We ran PET-OMat-S (machine-learned potential) on monoclinic PtNiMn2S4O16 in No. 12 (remark: doubtful: the cell and its end members may not have kept one structure) and found that its mixing energy relative to MnNiS2O8 and MnPtS2O8 in the P-3m1 structure is 6.674 meV atom⁻¹.